Simulation summary

At the r2SCAN+SOC level, Ga substituting for Zn in SrAu3Zn2 [P6/mmm] (1 in 12) shows a density of states N(E) averaged over approximately E<sub>F</sub> ± 0.4 eV of 0.379 states/eV per atom.
At the DFT (LDA) level, Hf<sub>3</sub>Zr<sub>3</sub>GeSi<sub>2</sub> [#189] shows a density of states N(E) averaged over approximately E<sub>F</sub> ± 0.4 eV of 0.690 states/eV per atom.